Crystal; Space group; Functional; Elastic constant C44 [GPa]; Polycrystalline Poisson's ratio ν (Hill average); vL (polycrystal) [km/s]; Polycrystalline transverse sound velocity [km/s]; Elastic Debye temperature θD [K]
ordered Hf0.5Ti1.5SiC3; P3m1; PET-OMat-S (machine-learned potential); 32.53; 0.345; 7.028; 3.422; 489.1